First-principles data

NaVH3BP2O10 (space group C2/c); r2SCAN+U shifted to the HSE06 gap; 589 nm refractive index along an indicatrix axis inclined at 44° to a 1.62; refractive index n_b at 589 nm 1.65; refractive index at 589 nm at 18° to the c axis 1.67